Calculated properties

Crystal & observed & Functional & Theoretical density [g/cm³] & Formation energy ΔE_cp relative to the most competing phases [meV per atom] & Crystal binding energy relative to isolated atoms [eV per atom] & DOS(E_F) [per eV per atom] \\
\hline
full-Heusler Co₂ZrSn & density 8.99 g/cm³ (AlCu2Mn type, X-ray density) & DFT-r2SCAN & 8.87 & -39 & 5.00 & 0.19 \\